Q: What does rSCAN give for RuIrO4 (space group Cmmm) (+3% uniaxial strain along [010])?
A: The DOS within ~0.2 eV of EF is 0.469 states/eV per atom, the total energy per atom referenced to zero strain is 11.95 meV per atom and the uniaxial stress (+ tensile, − compressive) is 12.23 GPa.

Q: What does WC give for α-AgGaO2 (space group R-3m) (+0.8% uniaxial strain along [0001])?
A: The computed E_gap is 0.54 eV.
When unstrained AgGaO2 (α, delafossite, R-3m) is measured, the band gap is 2.38 eV.

Task: estimate the MACE-MPA-0 (machine-learned potential) result for BaIrPtS6 (space group P312).
Answer: G_VRH 5.88 GPa, VRH-averaged elastic modulus E 16.91 GPa, second-order elastic constant C11 63.28 GPa, second-order elastic constant C12 49.85 GPa, second-order elastic constant C13 31.17 GPa and second-order elastic constant C33 64.06 GPa

Q: What does optPBE-vdW give for LaYRh2In4 (space group C2/m) (at 4.5 GPa)?
A: The volume is 21.9 A^3/atom.

Q: What does HSE give for LuSnO (space group P4/nmm)?
A: The volume is 19.4 A^3/atom.

Q: What does GGA-PBEsol give for Mg3ZnCd2S4Se2 (space group P1)?
A: The computed E_gap is 2.03 eV.

Q: What does r²SCAN give for ScBiH2ClI3 (space group P3m1)?
A: The computed E_gap is 0.96 eV.

Q: What does r²SCAN+rVV10 give for PtSeO4 (space group Cmcm)?
A: The mh* (harmonic average over directions) is 2.326 m₀.

Task: estimate the GGA-PBEsol result for MgFeIr (space group Imma) (spins parallel).
Answer: DOS within ~0.4 eV of EF 0.821 states/eV per atom, spin polarization P close to the Fermi level -16.99 % and max. atomic spin moment ms 2.025 μ_B

Q: What does PBE0@PBE give for a freestanding sheet of ordered SnS0.5Se0.5 (+2.25% biaxial strain in its plane)?
A: The ionization energy is 5.00 eV.

Task: estimate the vdW-DF-C09 result for CrMn2Co (space group Fm-3m) (remark: doubtful).
Answer: total magnetic moment per atom 1.23 Bohr magnetons per atom

Task: estimate the r²SCAN+SOC result for Li2AuTaSe2S2 (space group Fmm2).
Answer: mh* (harmonic average over directions) 1.214 m₀

Task: estimate the HSE result for ordered In0.125Ga0.375Al0.5N (space group P3m1) (at 12 GPa).
Answer: volume 10.7 A^3/atom

Task: estimate the r²SCAN+rVV10 result for ordered RuAsTe0.5Se0.5 (space group P-1) (on the lattice of Fe2As2TeSe).
Answer: electron effective mass m* 0.78 m₀

Task: estimate the GGA-PBEsol result for Mg2InO4 (space group I4/mmm).
Answer: formation energy from the elements -1.49 eV/atom

Q: What does HSE give for PdCuSn6 (space group R-3)?
A: The computed E_gap is 0.00 eV.